PET-OMAD-S (machine-learned potential) run on CaScTiPt2 (space group I-4m2) (remark: without LO-TO splitting) finished: highest phonon wavenumber at q = 0 (without LO–TO splitting) = 287 cm⁻¹
HSE06 run on MgVGe (space group P4/nmm), at 4 GPa (remark: without LO-TO splitting) finished: highest phonon wavenumber at q = 0 (without LO–TO splitting) = 316 cm⁻¹
r2SCAN run on Zr4CdGa (space group I422), -2% uniaxial strain along [110] (remark: without LO-TO splitting) finished: highest phonon wavenumber at q = 0 (without LO–TO splitting) = 233 cm⁻¹
HSE06 run on C54 TiGe2 (remark: without LO-TO splitting) finished: highest phonon wavenumber at q = 0 (without LO–TO splitting) = 323 cm⁻¹
PBEsol run on Cd4Hg2S3TeSe2 (space group Cm), (001) in-plane biaxial strain of -2.4% (remark: without LO-TO splitting) finished: highest phonon wavenumber at q = 0 (without LO–TO splitting) = 293 cm⁻¹
r2SCAN run on LaCN2Br (space group P21/m) (remark: without LO-TO splitting) finished: highest phonon wavenumber at q = 0 (without LO–TO splitting) = 2044 cm⁻¹
MACE-MPA-0 (machine-learned potential) run on Mg3RhGa2 (space group Immm) (remark: doubtful: it relaxed to a cell whose proportions differ from the given one's by over 8%; without LO-TO splitting) finished: highest phonon wavenumber at q = 0 (without LO–TO splitting) = 271 cm⁻¹
rVV10 run on Bi2Sb2SSeTe4 (space group Cm), [001] axis strained uniaxially by +2% (remark: without LO-TO splitting) finished: highest phonon wavenumber at q = 0 (without LO–TO splitting) = 190 cm⁻¹